Calculated properties

Within PBE, ordered Ga0.6Al0.4P0.6As0.4 (Cm) is found to have a lattice constant a of 13.12 Å, a lattice constant b of 3.958 Å and a lattice constant c of 9.697 Å.

Substitutional nitrogen on the carbon site (N(C)) in Ti3C2F (P-4m2) (with 25% nitrogen) was studied in PBEsol, where its lattice constant a equals 2.889 Å, its lattice constant c equals 7.944 Å, its mean distance from the doped site to its 6 nearest neighbours equals 2.156 Å and its change in volume per atom equals -1.652 %.

Substitutional nitrogen on the sulfur site (N(S)) in ZnGaPS (R3m) (substituted fraction x = 1/7) was studied in r²SCAN, where its lattice constant a equals 3.783 Å, its lattice constant c equals 18.65 Å, its mean distance from the doped site to its 4 nearest neighbours equals 1.967 Å and its change in volume per atom equals -3.524 %.

Within PBE, substitutional vanadium on the tantalum site in TaCo2Ag (P4/mmm) (with 12.5% vanadium) is found to have a lattice constant a of 4.006 Å, a lattice constant c of 3.378 Å, a mean distance from the doped site to its 12 nearest neighbours of 2.654 Å and a change in volume per atom of -0.843 %.

ScGa2AlO6 (Cm) was studied in PBEsol, where its lattice constant a equals 10.95 Å, its lattice constant b equals 3.003 Å and its lattice constant c equals 6.476 Å.

C substituting for N in Ga2NP (P-4m2) (1 in 8) was studied in PBE, where its lattice constant a equals 3.532 Å, its lattice constant c equals 5.136 Å, its mean distance from the doped site to its 4 nearest neighbours equals 2.032 Å and its change in volume per atom equals 0.157 %.

Substitutional cadmium on the indium site (Cd(In)) in ordered In0.4Ga0.2Al0.4Sb (Cm) (substituted fraction x = 1/6) was studied in r²SCAN, where its lattice constant a equals 7.698 Å, its lattice constant b equals 22.40 Å, its lattice constant c equals 4.444 Å, its mean distance from the doped site to its 4 nearest neighbours equals 2.787 Å and its change in volume per atom equals -0.365 %.

Substitutional phosphorus on the boron site (P(B)) in orthorhombic CrB (substituted fraction x = 1/12) was studied in PBEsol, where its lattice constant a equals 2.917 Å, its lattice constant b equals 7.811 Å, its lattice constant c equals 2.954 Å, its mean distance from the doped site to its 2 nearest neighbours equals 1.963 Å and its change in volume per atom equals 3.357 %.